Al5 Ir6 Li1 [Cmmm]; DFT-PBEsol; volume per atom 13.1 Å3/atom
Au1 Ca1 Pd1 [Imma]; SevenNet-0 (machine-learned potential); volume per atom 20.5 Å3/atom